Calculated properties

Task: estimate the DFT-r2SCAN result for the (101) surface of Ag2MgSiS4 [Pc].
Answer: surface energy 0.48 J/m²